Computed values

Compound	Symmetry	Case	Method	Remark	Result
zinc-blende InP	F-43m	Be on In's site next to S on P's site, charge 0, C3v symmetry, local vibrational mode: the 3rd highest of 6, mostly of atoms other than the defect's Be, 2-fold degenerate, in a phonon gap	r²SCAN	its lab check passed, but had no case like this	harmonic vibrational frequency 253 cm-1; harmonic frequency calculated in the 64-atom host supercell with one k-point 252 cm-1
TMS-functionalized amorphous SiO2 with 2.1 O-TMS groups/nm² and 2.1 OH groups/nm²	-	etch step (*O)3Si(OSi(CH3)3) + H2O(g) → (*O)2Si(OH)(OSi(CH3)3) + *OH (H2O breaking the Si-O back bond), Si site, reactant r(Si-O) = 1.59, 1.61, 1.65, 1.65 Å, rupture of the 1.65 Å bond, A_cell = 1.45 nm²	r2SCAN+rVV10	one patch of a glass that a learned potential made; one site of one small amorphous model	Si-O distance at the transition state (a bond that the reaction forms) 1.81 Å; O-H distance at the transition state (a bond that the reaction forms) 1.56 Å; scissile O–H bond length in the transition structure 1.02 Å; scissile Si–O bond length in the transition structure 2.15 Å; TS imag. freq. (lower limit) 249 cm-1
non-crystalline In-Ga oxide of metal composition In:Ga = 1:5	-	O atom (bonded to 3 Ga at 1.85 to 2.05 Å), sample 3, generated by quenching, no defect introduced	r²SCAN	such values missed their lab check; a learned potential made the glass	C_Q (e²qQ/h) of ¹⁷O 4.46 MHz; electric field gradient asymmetry parameter 0.21
clean W(110)	-	C atom (bonded to O and Co, and to 3 W of the surface; one of 2 alike) of intact adsorbed CoCp(CO)2, adsorbed at a surface density of 0.88 × 10¹⁴ per cm²	RPBE ΔSCF on r2SCAN+rVV10 geometries	its lab check passed, but had no case like this; at best metastable, as a reacted form is lower	EB(C 1s) (EF = 0, calibrated to one experimental line) 284.65 eV